Computed values

[transition-state theory with Eckart tunneling on ωB97M-V//ωB97X-D3(BJ)] formation of Al(CH3CH)(C2H5)2 and CHF3 from Al(C2H5)3 and CF3 via gas-phase abstraction: log₁₀[k_∞(100 °C)/(cm³ molec⁻¹ s⁻¹)] = -16.1, log₁₀[k_∞(200 °C)/(cm³ molec⁻¹ s⁻¹)] = -15.7, log₁₀[k_∞(300 °C)/(cm³ molec⁻¹ s⁻¹)] = -15.5, log₁₀[k_∞(400 °C)/(cm³ molec⁻¹ s⁻¹)] = -15.2
[transition-state theory with Eckart tunneling on r²SCAN-D4//ωB97X-D3(BJ)] gas-phase protolysis Pt(CH3)3Cp + CH3SH → Pt(CH3S)(CH3)2Cp + CH4 (remark: the same calculation in ωB97M-V missed its lab check on rates): log₁₀[k_∞(100 °C)/(cm³ molec⁻¹ s⁻¹)] = -30.0, log₁₀[k_∞(200 °C)/(cm³ molec⁻¹ s⁻¹)] = -26.9, log₁₀[k_∞(300 °C)/(cm³ molec⁻¹ s⁻¹)] = -24.7, log₁₀[k_∞(400 °C)/(cm³ molec⁻¹ s⁻¹)] = -23.2
[transition-state theory with Eckart tunneling on ωB97M-V//ωB97X-D3(BJ)] homogeneous gas-phase ligand metathesis RhCl3 + SiH3N(CH3)2 → Rh(N(CH3)2)Cl2 + SiH3Cl (remark: not checked against measurements; in ωB97M-V at 300 °C it's limited by collisions, so only an upper bound; a ground state's spin is unsure; part of the path wasn't followed, so the barrier may be higher; needs a change of spin, so may be far slower; overstated, as the saddle lies below the reactants): log10 k (k in cm³ molecule⁻¹ s⁻¹, 100 °C, singlet path, high-pressure limit) = -9.5, log10 k (k in cm³ molecule⁻¹ s⁻¹, 200 °C, singlet path, high-pressure limit) = -9.5, log10 k (k in cm³ molecule⁻¹ s⁻¹, 300 °C, singlet path, high-pressure limit) = -9.4, log10 k (k in cm³ molecule⁻¹ s⁻¹, 400 °C, singlet path, high-pressure limit) = -9.4
[transition-state theory with Eckart tunneling on PBE0-D3(BJ)//ωB97X-D3(BJ)] gas-phase protolysis Cu(acac)2 + (CH3)2NNH2 → Cu(CH3N(CH3)NH)(acac) + Hacac, Hacac: acetylacetone (enol), acac: acetylacetonate (remark: the same calculation in ωB97M-V missed its lab check on rates): log₁₀[k_∞(100 °C)/(cm³ molec⁻¹ s⁻¹)] = -20.4, log₁₀[k_∞(200 °C)/(cm³ molec⁻¹ s⁻¹)] = -19.3, log₁₀[k_∞(300 °C)/(cm³ molec⁻¹ s⁻¹)] = -18.6, log₁₀[k_∞(400 °C)/(cm³ molec⁻¹ s⁻¹)] = -18.0
[transition-state theory with Eckart tunneling on PBE0-D3(BJ)//ωB97X-D3(BJ)] gas-phase ligand-exchange reaction TaH3Br2 + SiH4 → TaH4Br + SiH3Br (remark: not checked against measurements): log₁₀[k_∞(100 °C)/(cm³ molec⁻¹ s⁻¹)] = -25.8, log₁₀[k_∞(200 °C)/(cm³ molec⁻¹ s⁻¹)] = -22.1, log₁₀[k_∞(300 °C)/(cm³ molec⁻¹ s⁻¹)] = -19.9, log₁₀[k_∞(400 °C)/(cm³ molec⁻¹ s⁻¹)] = -18.8
[transition-state theory with Eckart tunneling on PW6B95-D3(BJ)//ωB97X-D3(BJ)] gas-phase conversion of WOCl4 to WO(CH3S)Cl3 via protonolysis by CH3SH with release of HCl (remark: the same calculation in ωB97M-V missed its lab check on rates): log₁₀[k_∞(100 °C)/(cm³ molec⁻¹ s⁻¹)] = -16.8, log₁₀[k_∞(200 °C)/(cm³ molec⁻¹ s⁻¹)] = -16.3, log₁₀[k_∞(300 °C)/(cm³ molec⁻¹ s⁻¹)] = -16.0, log₁₀[k_∞(400 °C)/(cm³ molec⁻¹ s⁻¹)] = -15.7
[transition-state theory with Eckart tunneling on r²SCAN-D4//ωB97X-D3(BJ)] gas-phase reaction Rh(hfac)(CO)2 + HCOOH → Rh(HCOO)(CO)2 + Hhfac, Hhfac: hexafluoroacetylacetone (enol), hfac: hexafluoroacetylacetonate (remark: the same calculation in ωB97M-V missed its lab check on rates; part of the path wasn't followed, so the barrier may be higher): log₁₀[k_∞(100 °C)/(cm³ molec⁻¹ s⁻¹)] = -16.1, log₁₀[k_∞(200 °C)/(cm³ molec⁻¹ s⁻¹)] = -15.4, log₁₀[k_∞(300 °C)/(cm³ molec⁻¹ s⁻¹)] = -15.1, log₁₀[k_∞(400 °C)/(cm³ molec⁻¹ s⁻¹)] = -14.9
[transition-state theory with Eckart tunneling on PBE0-D3(BJ)//ωB97X-D3(BJ)] gas-phase ligand-exchange reaction GeH3Cl + AlH3 → GeH4 + AlH2Cl (remark: not checked against measurements; overstated, as the saddle lies below the reactants): log₁₀[k_∞(100 °C)/(cm³ molec⁻¹ s⁻¹)] = -11.2, log₁₀[k_∞(200 °C)/(cm³ molec⁻¹ s⁻¹)] = -11.5, log₁₀[k_∞(300 °C)/(cm³ molec⁻¹ s⁻¹)] = -11.7, log₁₀[k_∞(400 °C)/(cm³ molec⁻¹ s⁻¹)] = -11.8
[transition-state theory with Eckart tunneling on ωB97M-V//ωB97X-D3(BJ)] gas-phase addition MoO2Br2 + SiH3N(CH3)2 → MoO(N(CH3)2)(SiH3O)Br2 (remark: not checked against measurements; may be far slower at low pressure): log₁₀[k_∞(100 °C)/(cm³ molec⁻¹ s⁻¹)] = -19.6, log₁₀[k_∞(200 °C)/(cm³ molec⁻¹ s⁻¹)] = -19.0, log₁₀[k_∞(300 °C)/(cm³ molec⁻¹ s⁻¹)] = -18.5, log₁₀[k_∞(400 °C)/(cm³ molec⁻¹ s⁻¹)] = -18.2
[transition-state theory with Eckart tunneling on r²SCAN-D4//ωB97X-D3(BJ)] gas-phase oxygen transfer Ir(Me-amd)(CO)2 + N2O → IrO(Me-amd)(CO)2 + N2, Me-amd: N,N'-dimethylacetamidinate (remark: the same calculation in ωB97M-V missed its lab check on rates; spin-contaminated; a far lower saddle may exist): log₁₀[k_∞(100 °C)/(cm³ molec⁻¹ s⁻¹)] = -32.8, log₁₀[k_∞(200 °C)/(cm³ molec⁻¹ s⁻¹)] = -28.8, log₁₀[k_∞(300 °C)/(cm³ molec⁻¹ s⁻¹)] = -26.1, log₁₀[k_∞(400 °C)/(cm³ molec⁻¹ s⁻¹)] = -24.1
[transition-state theory with Eckart tunneling on PW6B95-D3(BJ)//ωB97X-D3(BJ)] formation of SiH(CH2)(CH3)2 and NH3 from SiH(CH3)3 and NH2 via gas-phase abstraction: log₁₀[k_∞(100 °C)/(cm³ molec⁻¹ s⁻¹)] = -15.8, log₁₀[k_∞(200 °C)/(cm³ molec⁻¹ s⁻¹)] = -15.3, log₁₀[k_∞(300 °C)/(cm³ molec⁻¹ s⁻¹)] = -14.9, log₁₀[k_∞(400 °C)/(cm³ molec⁻¹ s⁻¹)] = -14.6
[transition-state theory with Eckart tunneling on r²SCAN-D4//ωB97X-D3(BJ)] gas-phase conversion of NbF5 to Nb(CH3CH2O)F4 via protonolysis by CH3CH2OH with release of HF (remark: the same calculation in ωB97M-V missed its lab check on rates; overstated, as the saddle lies below the reactants): log₁₀[k_∞(100 °C)/(cm³ molec⁻¹ s⁻¹)] = -12.9, log₁₀[k_∞(200 °C)/(cm³ molec⁻¹ s⁻¹)] = -13.3, log₁₀[k_∞(300 °C)/(cm³ molec⁻¹ s⁻¹)] = -13.5, log₁₀[k_∞(400 °C)/(cm³ molec⁻¹ s⁻¹)] = -13.6
[transition-state theory with Eckart tunneling on PBE0-D3(BJ)//ωB97X-D3(BJ)] protolytic cleavage of a ligand from RhCl3 by (CH3)3CNH2 yielding Rh((CH3)3CNH)Cl2 and HCl in the gas phase (remark: the same calculation in ωB97M-V missed its lab check on rates; a ground state's spin is unsure; needs a change of spin, so may be far slower; overstated, as the saddle lies below the reactants; the pair may be trapped as a complex): log10 k (k in cm³ molecule⁻¹ s⁻¹, 100 °C, singlet path, high-pressure limit) = -11.5, log10 k (k in cm³ molecule⁻¹ s⁻¹, 200 °C, singlet path, high-pressure limit) = -12.3, log10 k (k in cm³ molecule⁻¹ s⁻¹, 300 °C, singlet path, high-pressure limit) = -12.8, log10 k (k in cm³ molecule⁻¹ s⁻¹, 400 °C, singlet path, high-pressure limit) = -13.1
[transition-state theory with Eckart tunneling on PW6B95-D3(BJ)//ωB97X-D3(BJ)] the gas-phase ligand exchange Sn(N(CH3)2)4 + SiH2Cl2 → Sn(N(CH3)2)3Cl + SiH2ClN(CH3)2 (remark: not checked against measurements; part of the path wasn't followed, so the barrier may be higher; a lower saddle may exist; overstated, as the saddle lies below the reactants): log₁₀[k_∞(100 °C)/(cm³ molec⁻¹ s⁻¹)] = -15.2, log₁₀[k_∞(200 °C)/(cm³ molec⁻¹ s⁻¹)] = -15.3, log₁₀[k_∞(300 °C)/(cm³ molec⁻¹ s⁻¹)] = -15.4, log₁₀[k_∞(400 °C)/(cm³ molec⁻¹ s⁻¹)] = -15.4
[transition-state theory with Eckart tunneling on PBE0-D3(BJ)//ωB97X-D3(BJ)] the gas-phase protolysis Pt(MeCp)(CH3)(OH)2 + H2O → Pt(MeCp)(OH)3 + CH4 (remark: the same calculation in ωB97M-V missed its lab check on rates): log₁₀[k_∞(100 °C)/(cm³ molec⁻¹ s⁻¹)] = -40.6, log₁₀[k_∞(200 °C)/(cm³ molec⁻¹ s⁻¹)] = -35.1, log₁₀[k_∞(300 °C)/(cm³ molec⁻¹ s⁻¹)] = -31.4, log₁₀[k_∞(400 °C)/(cm³ molec⁻¹ s⁻¹)] = -28.7
[transition-state theory with Eckart tunneling on r²SCAN-D4//ωB97X-D3(BJ)] gas-phase ligand exchange TaH3Cp2 + AlCl3 → TaH3CpCl + AlCpCl2 (remark: not checked against measurements; the pair may be trapped as a complex): log₁₀[k_∞(100 °C)/(cm³ molec⁻¹ s⁻¹)] = -26.1, log₁₀[k_∞(200 °C)/(cm³ molec⁻¹ s⁻¹)] = -23.8, log₁₀[k_∞(300 °C)/(cm³ molec⁻¹ s⁻¹)] = -22.3, log₁₀[k_∞(400 °C)/(cm³ molec⁻¹ s⁻¹)] = -21.2